Calculated properties

At the ωB97M-V/SMD//B3LYP-D4 with no outer waters level, the triply charged cation [Ga(C6H15NO3)(H2O)5]³⁺ in water (octahedral, singlet, ligand bound by 1 alcohol O, protonated at alcohol O ×2 and amine N; ligand, in any protonation state: triethanolamine) shows a Wiberg bond index (WBI) of the Ga–O(alcohol) bond to the ligand of 0.63, a lowest Ga–O(H2O) WBI of 0.35 and a max Wiberg BO for Ga–aqua bonds of 0.40.